DFT results

Formula & Symmetry & Case & Functional & Remark & Result \\
\hline
Rb2H2Te & C2/c & - & DFT-PBEsol & - & ΘD (elastic) 122.0 K \\
In6PAs4Sb & Pmm2 & - & DFT-r2SCAN & - & heat of formation -0.35 eV atom⁻¹ \\
AlGa2P2As & Cm & under uniaxial strain of +1.6% in the [100] direction, other dimensions fixed & DFT-PBEsol & without LO-TO splitting & maximum zone-center phonon frequency (no LO-TO splitting) 421 cm-1 \\
Al4CdP4Se & R3m & - & DFT-PBEsol & - & cell volume per atom 21.7 Å^3/atom \\
Ta2Cu & P21/m & - & DFT-PBEsol & - & ΘD (elastic) 251.6 K \\
ZnBeTeSe & Pmc2_1 & - & PBEsol+D3(BJ) & doubtful: it includes the strain energy of another functional's geometry & mixing energy relative to BeZnTe2 and BeZnSe2 in the Pmc21 structure 36.31 meV atom⁻¹ \\
GaCd2Ag & R3m & lattice fixed to that of AgZn2Ga & DFT (LDA) & - & calculated energy gap 0.00 eV \\
SnSc2PbO6 & R3 & - & DFT-HSE06 & - & calculated energy gap 3.56 eV \\
TiCu4Te2S2 & Fmm2 & - & AM05 & - & mixing energy relative to Cu4TiS4 and Cu4TiTe4 in the I-42m structure 33.03 meV atom⁻¹ \\
InAl5As6 & P3m1 & - & DFT-HSE06 & - & cell volume per atom 23.7 Å^3/atom \\
Pt3Au2 & P-3m1 & - & EAM (force field) & - & C44 26.51 GPa; Poisson's ratio νH in the Hill approximation 0.420; polycrystalline longitudinal elastic wave velocity vl 3.503 km s⁻¹; vt (polycrystal) 1.299 km s⁻¹; ΘD (elastic) 174.7 K \\
LaSi2Ge3 & Imm2 & - & PET-OMAD-S (machine-learned potential) & - & cell volume per atom 19.4 Å^3/atom \\
Pt3K2Te4 & Fmmm & - & DFT (LDA) & doubtful: it relaxed to a cell whose proportions differ from the given one's by over 8% & heat of formation -0.55 eV atom⁻¹ \\
Ag3PSe4 & P-43m & - & DFT-HSE06 & - & heat of formation -0.15 eV atom⁻¹ \\
Ga2AlInAsSb3 & Pm & - & DFT-PBEsol & - & cell volume per atom 28.6 Å^3/atom \\
Zn2CdMgTe4 & I-42m & - & PET-OMAD-S (machine-learned potential) & - & K0 42 GPa \\